DFT results

At the optB88-vdW//r2SCAN+rVV10 level, the reaction Si-H* + GeCl4 → Si-GeCl3* + HCl on Si(100)-(2×1):H with one H per dimer atom (surface cell area 1.18 nm²) (remark: not checked against measurements; other bonds change too) shows an energy change of reaction from isolated reactants to adsorbed products of -0.62 eV, an E(separated products) − E(separated reactants) of -0.42 eV and an E_des of the gaseous product of 0.20 eV.
According to r2SCAN+rVV10, a vacuum-separated Hf0.5Zr0.5O2 (011) slab containing 7 cation planes and constructed from the non-centrosymmetric orthorhombic structure (space group Pca2_1) (bare faces, alternately stacked Hf and Zr planes, polar direction parallel to c) (remark: not checked against measurements; it may have no barrier to the lower form; only metastable) has a distance between cation planes 1 and 2, counting from the positively polarised side of 1.346 Å, a distance between cation planes 2 and 3, counting from the positively polarised side of 2.045 Å, a distance between cation planes 3 and 4, counting from the positively polarised side of 1.736 Å, a distance between cation planes 4 and 5, counting from the positively polarised side of 1.772 Å, a distance between cation planes 5 and 6, counting from the positively polarised side of 1.926 Å and a distance between cation planes 6 and 7, counting from the positively polarised side of 1.522 Å.
At the DFT (r2SCAN) level, substitutional Cd in carbon (C) in No. 227 shows a Q_Bader(Cd), q = +2 of 0.99 e, a Q_Bader(Cd), q = +1 of 0.95 e, a Q_Bader(Cd), q = 0 of 0.89 e, a Q_Bader(Cd), q = -1 of 0.84 e and a Q_Bader(Cd), q = -2 of 0.78 e.
According to harmonic transition-state theory on rev-vdW-DF2, the reaction Al(CH3)2Cl* → Al(CH3)2* + Cl* on Al-terminated θ-CuAl2(001) precovered with 6.8 CH3 per nm² (supercell area of 1.46 nm²) (remark: this method missed its lab check on clean surfaces' barriers; the surface itself rearranges; the layer rearranges into a higher form than its reference, and a lower one may exist; the saddle is mainly another motion than the bond's breaking) has a decadic logarithm of the forward rate coefficient in s⁻¹ at 200 °C of 1.1, a decadic logarithm of the forward rate coefficient in s⁻¹ at 300 °C of 2.8, a decadic logarithm of the forward rate coefficient in s⁻¹ at 400 °C of 4.0, a log10 k_b (s⁻¹ per site, unit coverages) at 300 °C of 9.0 and a base-10 logarithm of the reaction probability per incident gas molecule at 300 °C, if not blocked by the layer of -9.9.
At the DFT (r2SCAN) level, an O atom (bonded to 4 Zn; 2.59 Å from the defect) at interstitial H (charge -1; as a hydroxyl; nearest metals Zn at 2.4 Å, Zn at 2.4 Å, Zn at 2.6 Å, Zn at 2.8 Å and Zn at 2.9 Å) in a-In-Zn-O (cation ratio In:Zn = 1:5) (remark: not checked against measurements; a learned potential made the glass; it may ionize in a larger cell; metals trap two of the electrons, and in HSE06 such forms are almost never as stable as charge +1; includes a lasting rearrangement of the glass; without the cell's charged background, about 0.2 eV higher per unit of positive charge; with the core hole its sign may differ) shows an initial-state ΔBE(O 1s) vs. the O mean in the defect-free film of 0.32 eV and an initial-state O 1s core-level shift (CLS) from the same atom's binding energy in the pristine structure of 0.09 eV.
At the B3LYP-D4/C-PCM level, the aqueous cleavage of the Ge-O bond of GeCl3-OGeH3 (a cluster model of GeO2) by F⁻ (3 further explicit waters, etchant at 1 mol/L, associative path) (remark: this method missed its lab check; rough, as its top isn't a saddle) shows a rise in G at 25 °C evaluated between the same two points as the ωB97M-V barrier of 39.2 kJ/mol.
According to DFT (r2SCAN), P substituting for Sc at the coincidence interface of Al3Sc(111) with N-terminated WC-type TaN(0001) (substitution at the most open Sc site, coverage one solute per 0.87 nm², 1 and 4 surface cells matched, relative rotation 0°, TaN strained -1.6% and -1.6%) (remark: not checked against measurements; an idealized interface, with no sites tried inside the TaN) has an impurity segregation energy with respect to a substitutional lattice site in bulk Al3Sc (negative if bound) of -0.70 eV.
According to DFT (r2SCAN), interstitial Au in AuAl2 in Fm-3m has a ΔV_rel, 192-site supercell of 11.1 Å3, a d_min(defect–Al) of 2.73 Å and a net atomic charge of the Au defect atom from Bader analysis of -1.50 e.
At the transition-state theory with Eckart tunneling on ωB97M-V//ωB97X-D3(BJ) level, the gas-phase ligand exchange Rh(CH2CHCH2)(CO)2 + SiH2Cl2 → RhCl(CO)2 + SiH2ClCH2CHCH2 (remark: not checked against measurements) shows a log10 of the high-pressure-limit rate constant (cm³ molecule⁻¹ s⁻¹) at 100 °C of -29.1, a log10 of the high-pressure-limit rate constant (cm³ molecule⁻¹ s⁻¹) at 200 °C of -26.2, a log10 of the high-pressure-limit rate constant (cm³ molecule⁻¹ s⁻¹) at 300 °C of -24.4 and a log10 of the high-pressure-limit rate constant (cm³ molecule⁻¹ s⁻¹) at 400 °C of -23.0.
According to BEEF-vdW on rescaled rev-vdW-DF2 geometries, one oxygen atom incorporated on the silicon sublattice of NiSi at 4.9 Å below the Ni/Si-terminated (111) face (unit cell with b < a < c, O leaves the site during geometry optimization) (remark: the same calculation in rev-vdW-DF2 missed its lab check on pure metals; a whole plane shifted sideways, so it may depend on the slab's size) has a substitutional formation energy E_f (μ_O from gaseous H2O minus H2, μ_Si from bulk solid Si) of 2.84 eV.
According to DFT (r2SCAN), the Σ3 (110)/(114)[1-10] asymmetric tilt grain boundary in bcc Ta (remark: not checked against measurements; may depend on the cell's size) has a work of separation per unit area of 4.39 J m⁻².
At the DFT (r2SCAN) level, a Zn atom (bonded to 4 O at 1.90 to 2.06 Å) in amorphous InGaZnO4 of low density (5.24 g/cm³) (defect-free, quenched sample 2) (remark: such values missed their lab check; a learned potential made the glass) shows a C_Q (e²qQ/h) of ⁶⁷Zn of -20.0 MHz and a quadrupolar asymmetry parameter η_Q of 0.49.
According to transition-state theory on rev-vdW-DF2//r2SCAN+rVV10, the reaction C2H5O* → C2H4O + H* at a full inhibitor layer of ethanol (bound by EtOH → C2H5O* + ½ H2; 6.7 per nm²) on W(110) (clean surface) (surface cell area 1.48 nm²) (remark: r2SCAN+rVV10 missed its lab check on layers' densities and losses; with estimated vibrations) has a log10 of the forward rate constant in s⁻¹ at 250 °C of 7.0.
According to rev-vdW-DF2, the reaction PO* → O* + P* on Si-terminated MnP-type RhSi(011) (axes b < a < c) (remark: this method missed its lab check) has a barrier height from the adsorbed reactant to the transition state of 1.05 eV.
At the PBEsol ΔSCF on r2SCAN+rVV10 geometries level, a Si atom (in Cl2HOSi; bonded to O and 2 Cl, and to O of the surface) of the adsorbed product of the step O-SiCl3* + H2O → O-SiCl2(OH)* + HCl (earlier: SiCl4 binds at O-H and loses Cl as HCl) on OH-terminated α-cristobalite SiO2(101) bearing 4.9 single Si–OH groups per square nanometer (θ = 0.61 nm⁻²) (remark: its lab check passed, but had no case like this; the product may have lower forms) shows a binding energy E_b of the silicon 2p3/2 level with respect to the vacuum level of the surface without adsorbates (calibrated to one measured line) of 108.85 eV and a Si 2p3/2 core-level shift with respect to the substrate line of 0.45 eV.
According to r2SCAN + dilute-defect thermodynamics with r2SCAN vibrations, a Si-on-Ti antisite defect in pentatitanium trisilicide (Ti5Si3) in No. 193 (Wyckoff multiplicity 4, site symmetry 3.2) (remark: not checked against measurements; uses lower magnetic states in which it wasn't relaxed) has a log₁₀ of the thermal-equilibrium defect concentration per lattice site at 400 °C at exact stoichiometry of -25.0, a base-10 logarithm of the equilibrium number of defects per lattice site at 400 °C in off-stoichiometric material with 0.2 at.% excess silicon of -10.2 and a base-10 logarithm of the equilibrium number of defects per lattice site at 400 °C in off-stoichiometric material with 0.2 at.% excess titanium of -34.2.